When a (100) slab of K2CdGeSe4 (roughly 8 angstroms thick, using the ordered phase's crystallographic axes, outermost selenium atoms replaced by sulfur) is calculated with r2SCAN, the electron affinity (EA) is 3.66 eV.

When a neutral vacant zirconium site in Zr2Ru3PdSi3 (Amm2) (36-site supercell) is calculated with HSE06, the N(E) within ~0.4 eV of E_F is 0.401 states/eV per atom.